First-principles data

When a freestanding ZrO₂ membrane with (011) faces and 8 cation layers, derived from the polar oIII polymorph (Pca2_1) (c as the polar axis, biaxial strain of -1.5%, no adsorbates) is calculated with r2SCAN+rVV10 (remark: not checked against measurements; it may have no barrier to the lower form; only metastable), the mean cation q_Bader (cation layer 1 from the +P face) is 2.58 e, the mean cation q_Bader (cation layer 2 from the +P face) is 2.65 e, the mean cation q_Bader (cation layer 3 from the +P face) is 2.68 e, the mean cation q_Bader (cation layer 4 from the +P face) is 2.68 e, the mean cation q_Bader (cation layer 5 from the +P face) is 2.68 e and the mean cation q_Bader (cation layer 6 from the +P face) is 2.68 e.
We ran r2SCAN+rVV10 on an isolated ZnO(0001) slab of 10 cation planes built from the P6_3mc wurtzite phase (2×2 cell (36 Å²), adsorbed ion pairs at 2 per cell, F⁻ on the positive face, H⁺ on the negative face) (remark: not checked against measurements) and found that its mean cation q_Bader (cation layer 1 from the +P face) is 1.32 e, its mean cation q_Bader (cation layer 2 from the +P face) is 1.27 e, its mean cation q_Bader (cation layer 3 from the +P face) is 1.27 e, its mean cation q_Bader (cation layer 4 from the +P face) is 1.27 e, its mean cation q_Bader (cation layer 5 from the +P face) is 1.27 e and its mean cation q_Bader (cation layer 6 from the +P face) is 1.27 e.
When a cubic AlN (100) slab model (rock salt, Fm-3m, 8 cation layers, no substrate) (2 by 2 cell, each surface having taken up 2 HF for every 32 Å²) is calculated with r2SCAN+rVV10 (remark: not checked against measurements; it may have no barrier to the lower form; only metastable), the mean Bader charge of the cations in cation layer 1, counted inward from the surface and averaged over the two faces is 2.47 e, the mean Bader charge of the cations in cation layer 2, counted inward from the surface and averaged over the two faces is 2.47 e, the mean Bader charge of the cations in cation layer 3, counted inward from the surface and averaged over the two faces is 2.47 e and the mean Bader charge of the cations in cation layer 4, counted inward from the surface and averaged over the two faces is 2.47 e.
We ran r2SCAN+rVV10 on a free-standing (110) slab of monoclinic (P21/c) Hf₀.₅Zr₀.₅O₂ with 8 cation layers (alternating planes of hafnium and zirconium, uptake of 3 HCl per 38 Å² cell on each face) (remark: not checked against measurements; sensitive to the arrangement of H) and found that its avg. cation Bader charge, cation layer no. 1 from higher-vacuum-level surface is 2.63 e, its avg. cation Bader charge, cation layer no. 2 from higher-vacuum-level surface is 2.65 e, its avg. cation Bader charge, cation layer no. 3 from higher-vacuum-level surface is 2.67 e, its avg. cation Bader charge, cation layer no. 4 from higher-vacuum-level surface is 2.67 e, its avg. cation Bader charge, cation layer no. 5 from higher-vacuum-level surface is 2.67 e and its avg. cation Bader charge, cation layer no. 6 from higher-vacuum-level surface is 2.67 e.